Computed values

According to rigid-ion Morse (force field), SnZrTi2O8 (I-4, no. 82) has a Voigt–Reuss–Hill shear modulus of 60.32 GPa, a Hill Young's modulus E_H of 162.2 GPa and an ω_max(Γ) of the simulation cell of 857.0 1/cm. According to HSE06@PBE, a neutral sulfur-on-selenium antisite defect in a sheet of ordered GaSe0.5S0.5 (36-atom host supercell) (remark: doubtful) has an electron affinity of 3.2 eV.